formula  symmetry  theory  electron effective mass m* [mₑ]
Rb2PdRh2S4  Fmmm  r²SCAN  2.00